Hg3Cd2Se3Te2 in #8, Br incorporated on the Se sublattice (Br_{Se}) (site 3 of 3), substituted fraction x = 1/9
functional: r²SCAN+SOC
remark: doubtful: it includes the strain energy of another functional's geometry
energy of substitution: -0.2 eV